DFT results

Within r2SCAN+rVV10, the reaction TiCl4 → TiCl3* + Cl* (dissociative adsorption) on bare Pd(111) facet (lateral cell area of 1.05 nm²) (remark: r2SCAN+rVV10's magnetism here may be an artefact) is found to have a Bader net atomic charge on the reacting Pd atom, transition state of -0.04 e, a Bader net atomic charge on the reacting Ti atom, transition state of 1.81 e and a Bader net atomic charge on the reacting Cl atom, transition state of -0.50 e.